compound	system	functional	remark	log10 k_des (k_des in s⁻¹) for desorption of the intact molecule at 150 °C	log10 k_des (k_des in s⁻¹) for desorption of the intact molecule at 250 °C	log10 k_des (k_des in s⁻¹) for desorption of the intact molecule at 350 °C
clean (111) surface of copper	isopropoxodimethylaluminium adsorbed on a full inhibitor layer of acetylacetone (enol) (bound by Hacac → C5H7O2* + ½ H2; 2.7 per nm²), A = 1.48 nm² per cell	transition-state theory on optB88-vdW//r²SCAN+rVV10	not checked against measurements; the inhibitors move aside, over an unknown barrier; with estimated vibrations	2.2	5.4	7.5